Calculated properties

When Sc2Co3Al9 in C2/c is calculated with r2SCAN, the shear modulus G is 89 GPa and the Young's modulus E is 217 GPa.

When cubic AsS₃ in No. 213 is calculated with r2SCAN+rVV10, the shear modulus G is 1 GPa and the Young's modulus E is 4 GPa.